## SnAg3 (#139), point defect Cd_Ag (site 1 of 2), 1/24 substitution
AM05 results
density of states within about 0.4 eV of the Fermi level: 0.319 states/eV per atom